Calculated properties

Sc2AgAu [Fm-3m] was studied in r2SCAN, where its E_form equals -0.6 eV atom⁻¹.

Ta2PtAl3 [R-3m] was studied in r2SCAN, where its imaginary part of the dielectric constant due to interband transitions at 0.5 eV equals 39, its imaginary part of the dielectric constant due to interband transitions at 0.75 eV equals 25, its imaginary part of the dielectric constant due to interband transitions at 1 eV equals 27, its imaginary part of the dielectric constant due to interband transitions at 1.25 eV equals 28, its imaginary part of the dielectric constant due to interband transitions at 1.5 eV equals 31 and its imaginary part of the dielectric constant due to interband transitions at 2 eV equals 22.

Within r2SCAN, MgNiPt2 [P4/mmm] is found to have an average volume per atom of 14 Å^3/atom.

PbMn(PO4)2 [C2/m] was studied in r²SCAN+U, where its CBM effective mass equals 5.10 m_0.